Computed values

[MS1] CaAg2S2 (I4/mmm, No. 139): electron band mass = 0.19 m0
[DFT-PBEsol] Mn3HgTe4 (P1, No. 1): cell volume per atom = 30 Å3/atom
[DFT-PBEsol] Al2TaNbO8 (Immm, No. 71): polycrystalline shear wave velocity = 4.455 km/s, θD from elastic constants = 677.9 K
[DFT-PBEsol] Ti3MoGa2 (P4/mmm, No. 123) (remark: without LO-TO splitting): top zone-centre optical mode = 277 cm-1